formula & space group & case & functional & electronic density of states near the Fermi level (within about 0.2 eV) [states/eV per atom] \\
\hline
In6LuScO2 & Fm-3m & on the lattice of Y6LuScO2 & HSEsol & 0.617 \\
InB3Sb2As2 & No. 38 & - & OFR2 & 0.175 \\